Calculated properties

r2SCAN run on CsCl-type CoSi, for T = 600 K (remark: These force constants put the top of the spectrum at 397 cm⁻¹, where frozen waves give 421, so the fit is doubtful) finished: median mean free path of heat-carrying phonons = 4.0 nm, median group velocity of heat-carrying phonons = 3.1 km s⁻¹, κ-weighted median phonon relaxation time = 1.1 ps
r2SCAN run on MgZnZrO4 (Imma), for T = 600 K finished: median mean free path of heat-carrying phonons = 31 nm, median group velocity of heat-carrying phonons = 3.6 km s⁻¹, κ-weighted median phonon relaxation time = 7.8 ps
r2SCAN+rVV10 run on Sr5TeSe4 (I4/m), for T = 600 K finished: median mean free path of heat-carrying phonons = 16 nm, median group velocity of heat-carrying phonons = 2.1 km s⁻¹, κ-weighted median phonon relaxation time = 7.2 ps
r2SCAN run on SrCaIn4O8 (R3m), at 600 K finished: median mean free path of heat-carrying phonons = 30 nm, median group velocity of heat-carrying phonons = 2.5 km s⁻¹, κ-weighted median phonon relaxation time = 9.6 ps
r2SCAN run on hexagonal Ti5Si3, for T = 600 K finished: median mean free path of heat-carrying phonons = 22 nm, median group velocity of heat-carrying phonons = 4.0 km s⁻¹, κ-weighted median phonon relaxation time = 5.5 ps
r2SCAN run on full-Heusler Ru2TiSi, for T = 300 K finished: median mean free path of heat-carrying phonons = 30 nm, median group velocity of heat-carrying phonons = 3.1 km s⁻¹, κ-weighted median phonon relaxation time = 11 ps
r2SCAN+U run on VMoF6 (R-3), for T = 600 K finished: median mean free path of heat-carrying phonons = 12 nm, median group velocity of heat-carrying phonons = 3.5 km s⁻¹, κ-weighted median phonon relaxation time = 3.4 ps
r2SCAN run on Sr2ZnUO6 (P2_1/c), for T = 300 K finished: median mean free path of heat-carrying phonons = 10 nm, median group velocity of heat-carrying phonons = 2.7 km s⁻¹, κ-weighted median phonon relaxation time = 4.0 ps
r2SCAN run on CaZnGeO4 (Cmcm), at 300 K finished: median mean free path of heat-carrying phonons = 37 nm, median group velocity of heat-carrying phonons = 3.3 km s⁻¹, κ-weighted median phonon relaxation time = 9.8 ps
r2SCAN+rVV10 run on Y3Au3Bi4 (I-43d), for T = 600 K finished: median mean free path of heat-carrying phonons = 25 nm, median group velocity of heat-carrying phonons = 1.7 km s⁻¹, κ-weighted median phonon relaxation time = 14 ps
r2SCAN+rVV10 run on GaAsSeS3 (P1), for T = 600 K finished: median mean free path of heat-carrying phonons = 17 nm, median group velocity of heat-carrying phonons = 2.2 km s⁻¹, κ-weighted median phonon relaxation time = 7.4 ps
r2SCAN run on Ta2O5 (Pmmn), for T = 300 K finished: median mean free path of heat-carrying phonons = 16 nm, median group velocity of heat-carrying phonons = 4.1 km s⁻¹, κ-weighted median phonon relaxation time = 4.1 ps
r2SCAN+rVV10 run on BaCaMgSbP (Cmc2_1), for T = 300 K finished: median mean free path of heat-carrying phonons = 34 nm, median group velocity of heat-carrying phonons = 2.1 km s⁻¹, κ-weighted median phonon relaxation time = 15 ps
r2SCAN+U run on CaNi2O4 (P2/c), for T = 600 K finished: median mean free path of heat-carrying phonons = 15 nm, median group velocity of heat-carrying phonons = 4.1 km s⁻¹, κ-weighted median phonon relaxation time = 3.6 ps
r2SCAN run on PtSO4 (P42/m), at 300 K finished: median mean free path of heat-carrying phonons = 85 nm, median group velocity of heat-carrying phonons = 2.3 km s⁻¹, κ-weighted median phonon relaxation time = 32 ps
r2SCAN+rVV10 run on AgIn2AsS2 (I-4m2), for T = 300 K finished: median mean free path of heat-carrying phonons = 8.8 nm, median group velocity of heat-carrying phonons = 1.5 km s⁻¹, κ-weighted median phonon relaxation time = 6.6 ps